With LDA on rescaled PBEsol geometries, we obtain for the type-B ledge (close-packed, with a triangular microfacet as its riser) on the (111)-oriented surface of nickel (Fm-3m) (non-reconstructed (221) vicinal slab, 1 ML step height, 7.1 Å terrace width) (remark: the same calculation in r2SCAN+rVV10 missed its lab check) a ledge formation energy per edge repeat unit of 447 meV and a step formation energy β per unit length of 184.6 meV/Å.